DFT results

Crystal	Symmetry	Case	Method	Remark	Result
monoclinic hafnium(IV) oxide	P21/c, #14	V_{O}–Ba_{Hf}, O site in a shell of 3 Hf, mean radius 2.08 Å, charge states 0 and -1 with net moments of 0 μB and 1 μB respectively	r²SCAN	such energies were too low in their lab check	vertical photoionization energy (electron release from charge -1) 1.92 eV
α-quartz silicon(IV) oxide	P3221, #154	Mg_{Si}–Ge_{Si}, charge -1, spin 1/2, about C1 symmetry, nucleus: Mg with 4 O at 1.83 to 1.97 Å, part of the defect, 1.97 Å from the atom with the most spin	PBEsol on HSE06 geometries	HSE06, which gave the structure, may spread the hole too far	quadrupole coupling eQVzz/h of ²⁵Mg 15.7 MHz; net spin on the atom (in its Voronoi cell) -0.006 electrons
amorphous Ga-Zn-O with Ga:Zn = 2:1	-	O atom (neighbours Zn at 1.90 Å (which has 4 O), Zn at 1.92 Å (4 O), Zn at 2.02 Å (5 O), Zn at 2.16 Å (5 O); 3.2 Å from the defect) at interstitial H (charge -1; as H on metal; nearest metals Zn at 1.7 Å, Ga at 1.7 Å, Ga at 3.2 Å, Ga at 3.3 Å and Ga at 3.4 Å)	r²SCAN	not checked against measurements; a learned potential made the glass; usually not the lowest form at this charge; includes a lasting rearrangement of the glass; without the cell's charged background, about 0.2 eV higher per unit of positive charge; with the core hole its sign may differ	initial-state O 1s binding-energy shift (relative to its element's mean in the defect-free film) -0.35 eV; initial-state O 1s binding-energy shift (relative to the same atom without the defect) -0.72 eV
InGaZnO4 (amorphous, surface OH: 6.9 nm⁻²)	-	band of the Ga-O stretch of O bonded to Ga and Mo (mixed with the Mo-O stretch of O bonded to Ga and Mo; one mode per cell) at the reacting site after the step O-MoO2Cl* + H2O → O-MoO2(OH)* + HCl (earlier: MoO2Cl2 binds at O-H and loses Cl as HCl), simulation cell of 1.2 nm²	rev-vdW-DF2	such values missed their lab check in r2SCAN+rVV10; one small patch, and a learned potential made the glass; the product may have lower forms	harmonic wavenumber 494 cm-1
P21/c phase of ZrO2	-	coherent with the (101) plane of the polar phase at -2% biaxial strain, in its own most stable orientation	HSE06 on r²SCAN+rVV10 geometries	not checked against measurements; the monoclinic phase is strongly distorted	energy relative to the polar Pca21 film 0.0 meV per formula unit
cubic platinum (Pt)	Fm-3m, #225	He interstitial at the (1/2)⟨110⟩ dislocation of 60° character, b = 1/2⟨110⟩, line direction ⟨110⟩, slip plane (111), defect spacing of 8.3 Å along the line	r²SCAN on PBEsol geometries	this method missed its lab check in other metals	binding energy to the dislocation (positive if they attract) 2.48 eV
AlCl2I on the θ-CuAl2(101) surface terminated by Al and Cu	-	-	r²SCAN+rVV10//rev-vdW-DF2	the same calculation in rev-vdW-DF2 missed its lab check on binding energies	harmonic free energy of adsorption at 10 Pa (200 °C) -0.61 eV; harmonic free energy of adsorption at 10 Pa (300 °C) -0.36 eV; harmonic free energy of adsorption at 10 Pa (400 °C) -0.10 eV
4H-SiC	P63mc	Si on C's site next to a vacancy of C, 4H polytype, charge +1, C1 symmetry, local vibrational mode: the highest of 2, in a phonon gap	r²SCAN	its lab check passed, but had no case like this	harmonic wavenumber 663 cm-1; harmonic wavenumber (³⁰Si in place of ²⁸Si at the defect's Si) 653 cm-1